formula & symmetry & system & method & remark & result \\
\hline
TiGeO$_{4}$ & Pmmm & uniaxial strain ∥ [100]: +2%, transverse dimensions constant & PBE & - & ⟨d$_{NN}$⟩ 1.949 Å; distance from germanium to the closest atom in its first coordination shell 1.935 Å; d$_{max}$ from Ge to its first coordination shell 1.993 Å \\
YTiFe$_{4}$ & F$\bar{4}$3m & at the lattice parameters of YHfFe$_{4}$ & PBEsol & doubtful & ⟨d$_{NN}$⟩ 2.619 Å; mean bond length between the Ti site and its 16 nearest neighbours 2.945 Å \\
Sr$_{2}$NiWO$_{6}$ & Fm$\bar{3}$m & at the lattice parameters of Ba$_{2}$NiWO$_{6}$ & r²SCAN & - & ⟨d$_{NN}$⟩ 2.139 Å; mean bond length between the Sr site and its 12 nearest neighbours 2.857 Å \\
WNbS4 & - & sheet & PBEsol & - & ⟨d$_{NN}$⟩ 2.410 Å; thickness t measured between outermost atomic centres 3.130 Å; unit-cell parameter a 3.233 Å; length of lattice vector b 5.615 Å; mean bond length between the Nb site and its 6 nearest neighbours 2.447 Å \\
Na$_{3}$AsSe$_{3}$ & P2$_{1}$3 & (001) plane strained biaxially by +2.4%, remaining dimensions unchanged & PBEsol & - & ⟨d$_{NN}$⟩ 2.666 Å; distance from selenium to the closest atom in its first coordination shell 2.418 Å; d$_{max}$ from Se to its first coordination shell 2.421 Å \\
Na$_{3}$Cl$_{2}$I & P$\bar{3}$m1 & (0001) plane strained biaxially by +2.4%, remaining dimensions unchanged & PBE & - & ⟨d$_{NN}$⟩ 2.999 Å; distance from sodium to the closest atom in its first coordination shell 2.955 Å; d$_{max}$ from Na to its first coordination shell 3.209 Å \\
Ti$_{6}$C$_{5}$N & P$\bar{3}$m1 & at the lattice parameters of Zr$_{6}$C$_{5}$N & r²SCAN & - & ⟨d$_{NN}$⟩ 2.304 Å; mean bond length between the Ti site and its 6 nearest neighbours 2.349 Å \\
Sb$_{2}$S$_{3}$ & - & two-dimensional (2D) nanosheet, biaxial strain ε$_{∥}$ = -1% & PBE & - & ⟨d$_{NN}$⟩ 2.497 Å; thickness t measured between outermost atomic centres 6.848 Å; distance from antimony to the closest atom in its first coordination shell 2.469 Å; d$_{max}$ from Sb to its first coordination shell 2.857 Å \\